Calculated properties

compound & symmetry & theory & enthalpy of formation [eV per atom] \\
\hline
CsY2F7 & Cmmm & r2SCAN & -4.20 \\
Sc4Pb2O & I4/mmm & r2SCAN & -1.31 \\